CaZnBr₄, ultrathin sheet | GGA-PBEsol | average distance from each atom to its closest neighbor 2.667 Å | out-of-plane distance between the outermost atoms 3.114 Å | a 3.922 Å | unit-cell parameter b 6.903 Å | average of the 6 shortest interatomic distances from the Ca site 2.852 Å
C, ultrathin sheet, in-plane strain: -0.8%, biaxial | r²SCAN | average distance from each atom to its closest neighbor 1.408 Å | out-of-plane distance between the outermost atoms 0.000 Å | minimum first-shell distance around C 1.408 Å | maximum distance from C to its first-shell neighbors 1.408 Å